Calculated properties

## pristine TiN(100), reaction MoCl5 → MoCl4* + Cl* at a full inhibitor layer of CF3C2H4SH (bound by CF3C2H4SH → C3H4SF3* + ½ H2; 5.6 per nm²), less one molecule per cell,, 1.78 nm² cell, gas at 10 Pa
transition-state theory on rev-vdW-DF2//r2SCAN+rVV10 results
remark: not checked against measurements; a product has no bond to the surface, and might desorb; with estimated vibrations
log10 of the reverse rate constant in s⁻¹ (400 °C): -0.8